PET-OMAD-S (machine-learned potential) run on zincblende GaP, +1.2% biaxial strain in the (001) plane finished: E_strained − E_unstrained = 2.034 meV atom⁻¹, avg. in-plane stress (+ = tension) = 1.371 GPa
PET-OMat-S (machine-learned potential) run on O3-NaScO₂, +1% biaxial strain in the (0001) plane finished: E_strained − E_unstrained = 2.287 meV atom⁻¹, avg. in-plane stress (+ = tension) = 2.994 GPa
PET-MAD-S 1.6 (machine-learned potential) run on cubic diamond (C), +2% biaxial strain in the (001) plane finished: E_strained − E_unstrained = 14.48 meV atom⁻¹, avg. in-plane stress (+ = tension) = 20.22 GPa
LDA run on rocksalt PbSe (space group Fm3̄m, no. 225), +1.5% uniaxial strain along [001] finished: E_strained − E_unstrained = 2.597 meV atom⁻¹, uniaxial normal stress (compression negative) = 2.051 GPa